Calculated properties

Within DFT-LDA, Zr2La2O7 in C2/m is found to have a computed lowest direct bandgap of 4.042 eV.
Within GGA-PBEsol, BaLa2PbO6 in R-3 is found to have a V/N of 17.7 Å^3/atom.
Cu3AsS4 in Pmc21 was studied in PET-OMAD-S (machine-learned potential), where its modulus of rigidity (Hill average) equals 19.17 GPa, its Hill-averaged Young's modulus equals 52.74 GPa, its highest zone-center phonon frequency of the computed cell equals 347.8 cm-1, its energy difference ΔE with respect to the Pmn21 ordered configuration equals 54.30 meV/atom, its Poisson's ratio (Hill) equals 0.376 and its longitudinal sound velocity v_l (polycrystalline) equals 4.578 km/s. When Cu3AsS4 (phase not stated) is measured, the shear modulus is 47.5 GPa (298 K, ultrasound), the Young's modulus is 132 GPa (298 K) and the longitudinal speed of sound is 5.5 km/s (298 K, ultrasound).
MoV2O8 in Cmm2 (+0.75% axial strain in the [100] direction) was studied in GLLB-SC, where its m_h* (harmonic average over directions) equals 2.143 mₑ.